Calculated properties

DFT (r2SCAN) predicts that an O atom (neighbours Zn at 1.89 Å (which has 2 O), Zn at 2.00 Å (4 O), Zn at 2.00 Å (4 O), Zn at 2.02 Å (4 O); 3.13 Å from the defect) at an O vacancy (charge +1; the missing O was bonded to 1 In and 3 Zn; nearest metals Zn at 1.9 Å, Zn at 2.5 Å, In at 2.5 Å, Zn at 2.7 Å and Zn at 3.0 Å) in amorphous In-Zn mixed oxide with a molar In-to-Zn ratio of 1:2 (remark: not checked against measurements; a learned potential made the glass; this form is never the stable one in HSE06) has a ¹⁷O a_iso of -30.7 MHz, a smallest-magnitude ¹⁷O A-tensor principal component of -20.8 MHz, an oxygen-17 principal hyperfine parameter A of intermediate magnitude of -21.2 MHz and a ¹⁷O HFC tensor principal value of greatest magnitude of -50.1 MHz.